Calculated properties

When polar orthorhombic (Pca21) ZrO2 with Y on 6.25% of the cation sites, Ce on 3.12% of the cation sites and compensating vacancies on 1.56% of the O sites (stress-free, one quasi-random Zr29Y2CeO63 cell) is calculated with r2SCAN+rVV10 (remark: not checked against measurements), the average high-frequency dielectric constant ε∞ is 5.03.

When tetragonal (P42/nmc) ZrO2 with Y on 6.25% of the cation sites, Sc on 6.25% of the cation sites and compensating vacancies on 3.12% of the O sites (stress-free, one quasi-random Zr28Y2Sc2O62 cell) is calculated with DFT (r2SCAN) (remark: not checked against measurements), the average high-frequency dielectric constant ε∞ is 4.97.

We ran hybrid DFT (HSE06) on Al-doped tetragonal (P42/nmc) ZrO₂ with Al on 12.5% of cation sites and compensating vacancies on 3.12% of O sites (no applied stress, one SQS realization with cell contents Zr₂₈Al₄O₆₂) (remark: not checked against measurements; the tetragonal cell is distorted, and is tetragonal only on average) and found that its average high-frequency dielectric constant ε∞ is 4.49.

When tetragonal (P42/nmc) ZrO2 with Ce on 12.5% of the cation sites (clamped to the polar phase's (001) plane at 0% biaxial strain, in its own lowest orientation, one quasi-random Zr28Ce4O64 cell) is calculated with DFT (r2SCAN) (remark: not checked against measurements), the average high-frequency dielectric constant ε∞ is 5.30.

We ran DFT (r2SCAN) on Y–Ga co-doped polar o-phase ZrO₂ (Pca2_1) with Y on 3.12% and Ga on 3.12% of cation sites, compensated by vacancies on 1.56% of O sites (no applied stress, one SQS realization with cell contents Zr₃₀YGaO₆₃) (remark: not checked against measurements) and found that its average high-frequency dielectric constant ε∞ is 4.96.

We ran r2SCAN+rVV10 on Sc-doped tetragonal (P42/nmc) Hf₀.₅Zr₀.₅O₂ with Sc on 6.25% of cation sites and compensating vacancies on 1.56% of O sites (on a (001) polar-phase template at -2% epitaxial strain, in its own energetically favored orientation, one Hf₁₅Zr₁₅Sc₂O₆₃ quasirandom configuration) (remark: not checked against measurements) and found that its average high-frequency dielectric constant ε∞ is 4.93.

When Ti-alloyed polar Pca2₁ ZrO₂ with Ti on 9.38% of cation sites (no applied stress, one SQS realization with cell contents Zr₂₉Ti₃O₆₄) is calculated with r2SCAN+rVV10 (remark: not checked against measurements), the average high-frequency dielectric constant ε∞ is 5.19.

We ran hybrid DFT (HSE06) on Hf₀.₅Zr₀.₅O₂ in the monoclinic P21/c phase with cation-site fractions of 6.25% Y and 3.12% Ti and a compensating O-site vacancy fraction of 1.56% (no applied stress, one SQS realization with cell contents Zr₁₅Hf₁₄Y₂TiO₆₃) (remark: not checked against measurements) and found that its average high-frequency dielectric constant ε∞ is 4.35.